Calculated properties

monoclinic PbSn (space group P2/c, #13); DFT-PBEsol; d_min(Pb–any atom): 3.098 Å